DFT results

Nb diffusion along the Σ17 (530)[001] symmetric tilt grain boundary in bcc Mo by RPBE (remark: the same calculation in r2SCAN missed its lab check) → migration barrier of the pair of substitutional Nb and a vacancy on Mo sites (along [001]) 1.90 eV, migration barrier of the pair of substitutional Nb and a vacancy on Mo sites (along [3-50]) 1.90 eV, migration barrier of the Nb interstitial or interstitialcy (along [001]) 1.40 eV